Simulation summary

| Compound | Space group | Method | Specific surface energy [J m-2] |
|---|---|---|---|
| monoclinic Hg5Se (31-1) | C2/m, monoclinic | r2SCAN+rVV10 | 0.44 |
| tetragonal Mn9Ga7 (110) | P4mm, tetragonal | DFT-r2SCAN | 1.34 |